Computed values

Calculations on Si2O3ClF [Pc, No. 7] with r2SCAN+rVV10 yield a vacuum level offset ΔE_vac between the two sides of an isolated layer of 0.26 eV.
Calculations on Pb3Bi2Te6 [R-3m, No. 166] with r2SCAN+rVV10 yield a vacuum level offset ΔE_vac between the two sides of an isolated layer of 0.00 eV.
With optB86b-vdW, we obtain for InOCl [Pmmn] a vacuum level offset ΔE_vac between the two sides of an isolated layer of 0.00 eV and an E_vac − E_CBM of the isolated layer of 5.15 eV.
Calculations on Cd2P2Se6 [R-3] with r2SCAN+rVV10 yield a vacuum level offset ΔE_vac between the two sides of an isolated layer of 0.00 eV.